Simulation summary

## Rb2LiOCl [P4/mmm]
DFT-r2SCAN results
formation energy: -1.74 eV/atom

## YPtAu2 [P4/mmm]
DFT-r2SCAN results
formation energy: -0.72 eV/atom

## Sn2HfSe5Te [Cm]
optB86b-vdW results
remark: doubtful: it includes the strain energy of another functional's geometry
formation energy: -0.59 eV/atom

## SiC [P63/mmc]
DFT-HSE06 results
remark: doubtful: it includes the strain energy of another functional's geometry
formation energy: 0.53 eV/atom
measured: SiC (β, cubic, F-43m): formation enthalpy -65.3 kJ/mol (298 K)

## B5N4P [Imm2]
RPA@r2SCAN results
formation energy: -0.80 eV/atom

## KGeP [R3m]
DFT-PBEsol results
formation energy: -0.31 eV/atom

## La2MgSiO6 [R-3]
r2SCAN+D3(BJ)-ATM results
remark: doubtful: it includes the strain energy of another functional's geometry
formation energy: -3.50 eV/atom

## InCuAu2 [I4/mmm]
r2SCAN+rVV10 results
formation energy: -0.11 eV/atom

## AgPdLaMg [R3m]
TM results
remark: doubtful: it includes the strain energy of another functional's geometry
formation energy: -0.41 eV/atom

## RbGeO6I [P312]
SevenNet-0 (machine-learned potential) results
formation energy: -1.13 eV/atom

## Pt2VSe4Te2 [C2/m]
SCAN+rVV10 results
formation energy: -0.50 eV/atom

## ZrTiCo2Si2 [Imma]
DFT (LDA) results
formation energy: -0.87 eV/atom